Simulation summary

intermetallic RhBi4 (110) (space group P4/nbm), 6.6 Å slab / DFT-HSE06 / density of states N(E) averaged over approximately E_F ± 0.2 eV 0.313 states/eV per atom